Simulation summary

DFT-r2SCAN gives orthorhombic Cs₂Cu₂SnTe₄ [C222, orthorhombic] an E_onset (α = 10 μm⁻¹) of 1.760 eV, a spectral reflectance at 589 nm of 23.81 %, a refractive index at 589 nm of 2.746, an imaginary refractive index (589 nm) of 0.620, a refractive index at 193 nm of 1.686 and an imaginary refractive index (193 nm) of 2.046.
DFT-HSE06 predicts that orthorhombic Ag₂HgSiS₄ [Pmn2₁, orthorhombic] has an E_onset (α = 10 μm⁻¹) of 3.233 eV, a spectral reflectance at 589 nm of 19.51 %, a refractive index at 589 nm of 2.581, an imaginary refractive index (589 nm) of 0.056, a refractive index at 193 nm of 2.421 and an imaginary refractive index (193 nm) of 1.198.